Computed values

With DD-PBE0, we obtain for amorphous InGaZnO4 with one O atom replaced by F (original O coordination: 1 Ga at 1.85 Å, 1 Zn at 2.05 Å, 2 In at 2.16 and 2.55 Å, electron chemical potential at the CBM, referred to half a molecule each of F2 and O2) (remark: a learned potential made the glass; not checked against measurements; one site in one model) a formation energy (charge +1) of -0.47 eV and a formation energy (charge -1) of 0.16 eV.

With ωB97M-V/C-PCM//B3LYP-D4, we obtain for the aqueous cleavage of the Si-N bond of Si(NH2)F2-N(SiH3)2 (a cluster model of silicon nitride) by F⁻ (3 further explicit waters, etchant at 1 mol/L, associative path) (remark: this method missed its lab check; probably overstates the barrier, as another protonated group would leave first; ωB97M-V's Si-N barriers are far below those from measured etch rates) a Gibbs energy barrier at 25 °C (largest rise from the reactants or any minimum reached first) of 70.6 kJ/mol and a log10 of the Eyring rate per bond in s⁻¹ (25 °C, 1 mol/L of etchant) of 0.4.

Calculations on P21/c Hf0.5Zr0.5O2 with 18.8% of the cations replaced by Eu, charge-balanced by O vacancies at 4.69% site concentration (zero pressure, one Hf13Zr13Eu6O61 SQS) with LDA yield a mean static permittivity (at fixed strain) of 18.0, a lowest principal static permittivity (at fixed strain) of 15.9, a middle principal static permittivity (at fixed strain) of 18.5 and a highest principal static permittivity (at fixed strain) of 19.5.

Calculations on cyclo[CH(SiI3)CHCHCHCH] adsorbed on MoSi2(112), tetragonal polymorph, Si-terminated with rev-vdW-DF2 yield a shortest bond from adsorbate C to surface Si of 2.00 Å, a longest I-Si bond length within the adsorbate of 2.49 Å, a Si-C bond length within the adsorbate of 1.89 Å and a longest C-C bond length within the adsorbate of 1.56 Å.

Calculations on a free-standing (011) film of 4 cation layers cut from polar orthorhombic (Pca21) ZrO2 (polar axis c, with 1 × (F⁻ added on the positive face and O replaced by F on the negative face) per 38 Å² cell) with HSE06 on r2SCAN+rVV10 geometries (remark: not checked against measurements; the k-mesh can miss a band edge) yield an ionisation energy (polarization's positive face) of 9.05 eV, an ionisation energy (polarization's negative face) of 7.13 eV, an electron affinity (polarization's positive face) of 3.87 eV, an electron affinity (polarization's negative face) of 1.96 eV and a calculated band gap (counting any surface states) of 5.17 eV.

With LAK on r2SCAN geometries, we obtain for a Zn atom (bonded to 4 O; 3.04 Å from the defect) at interstitial H (charge -1; as a hydroxyl; nearest metals Zn at 2.0 Å, In at 2.4 Å, In at 2.7 Å, In at 2.7 Å and In at 3.0 Å) in amorphous indium zinc oxide with an atomic In:Zn ratio of 1:1 (remark: such values missed their lab check; a learned potential made the glass; metals trap two of the electrons, and in HSE06 such forms are almost never as stable as charge +1) a quadrupole coupling C_Q of ⁶⁷Zn of 36.0 MHz.

With HSE06 on r2SCAN geometries, we obtain for the inversion domain boundary of the type IDB* on (10-10) in ZnO (P63mc) (under 3% tensile strain along the plane's normal, counting the work against that constant stress, repeated every 32 Å) (remark: not checked against measurements) a calculated band gap without the fault of 2.454 eV.

With r2SCAN, we obtain for a Ge dangling bond (backed by two Ge and one O) near the interface of Al2O3 on Ge(001) (0.9 Å into the Ge from interface 1, the upper (001) face of Ge against Al2O3, total charge 0, reaction: Ge• + H2 → Ge-H + H) (remark: one path at one site in one model; the released atom ends up bonded, not free; only H's modes are counted; not checked against measurements) a zero-point correction to the forward barrier (with hydrogen) of -0.079 eV, a zero-point correction to the forward barrier (with deuterium) of -0.056 eV, a zero-point correction to the reverse barrier (with hydrogen) of -0.119 eV, a zero-point correction to the reverse barrier (with deuterium) of -0.085 eV, a zero-point correction to the reaction energy (with hydrogen) of 0.040 eV and a zero-point correction to the reaction energy (with deuterium) of 0.028 eV.

Calculations on polar orthorhombic (Pca21) Hf0.5Zr0.5O2 with Ga on 6.25% of the cation sites and compensating vacancies on 1.56% of the O sites ((001) film at -3% biaxial strain, one quasi-random Hf15Zr15Ga2O63 cell, uniform polarization reversal with the polar and spacer layers swapping roles) with PBEsol (remark: not checked against measurements) yield a switching barrier of 53.2 meV per formula unit, an energy of the reversed state relative to the start, with the dopants left in place of 30.9 meV per formula unit and a spontaneous polarization (half the charge switched along c) of 55.2 μC/cm².

Calculations on a PKA on the N sublattice of N2 O1 Si2 (sinoite phase, lattice parameters c < b < a, knock-on atom bound to 3 Si, supercell of 200 atoms at 0 K, launched in the [0.34 0.45 -1] direction, 51° from head-on toward a bonded neighbour, Si atom 1.1 Å ahead and 1.3 Å off the launch line) with r2SCAN molecular dynamics (remark: not checked against measurements) yield an energy stored in the relaxed damage (after a recoil of 17.2 eV) of 9.88 eV.

With r2SCAN+rVV10, we obtain for wurtzite ZnO with Si on 2.08% of the cation sites and compensating vacancies on 2.08% of the cation sites (stress-free, one quasi-random Zn46SiO48 cell) a volume per cation site of 23.32 Å³, a c/a ratio of 1.608 and a mean internal parameter u of 0.3799.

Calculations on t-HfO2:Al (P42/nmc) with 6.25% Al on the cation sublattice and 1.56% charge-compensating V_O on the O sublattice (ε_xx = ε_yy = -3% referred to the polar phase's (111) plane, this phase's own lowest-energy orientation, one SQS realization, Hf30Al2O63) with r2SCAN+rVV10 (remark: the tetragonal cell is distorted, and is tetragonal only on average) yield an effective coordination number of Al of 4.0, a mean bond length of Al of 1.785 Å, an effective coordination number of Hf of 6.5, a mean bond length of Hf of 2.115 Å, an effective coordination number of O of 3.2 and a mean bond length of O of 2.092 Å.

With harmonic transition-state theory on optB88-vdW//rev-vdW-DF2, we obtain for cyclo[C(CC)CCHCHCH]* → CCHCHCHCCC* on the Al/Co-terminated (110) surface of CoAl (remark: the same calculation in rev-vdW-DF2 missed its lab check on barriers) a log10 of the forward rate constant in s⁻¹ (200 °C) of 5.0, a log10 of the forward rate constant in s⁻¹ (300 °C) of 6.6, a log10 of the forward rate constant in s⁻¹ (400 °C) of 7.6 and a log10 of the backward rate constant in s⁻¹ (300 °C) of 8.0.

With PBEsol on HSE06 geometries, we obtain for a nearest-neighbor Si_Al–H_i pair in α-Al2O3 (No. 167) (charge +1, spin 1/2, about C1 symmetry, nucleus: O with 4 Al at 1.87 to 1.97 Å and 1 H at 2.01 Å, 2.01 Å from the atom with the most spin) (remark: this charge is never the stable one) an isotropic ¹⁷O hyperfine coupling a of -40.1 MHz, an axial ¹⁷O hyperfine coupling b (A∥ = a + 2b) of -10.2 MHz, a quadrupole coupling eQVzz/h of ¹⁷O of 1.84 MHz and a net spin on the atom (in its Voronoi cell) of 0.059 electrons.

With rev-vdW-DF2, we obtain for atomic I adsorbate/RhAl(110) (mixed Al/Rh termination) (remark: this method missed its lab check) an adsorption energy (negative if bound) of -3.13 eV and a formation energy (against HI(g) and H2(g)) of -2.00 eV.

Calculations on the gas-phase reaction TaF4Cl → TaF3Cl + F with PBE0-D3(BJ) yield a bond dissociation enthalpy at 298 K of 554.8 kJ/mol and a reaction entropy at 298 K and 1 bar of 152 J/(mol K).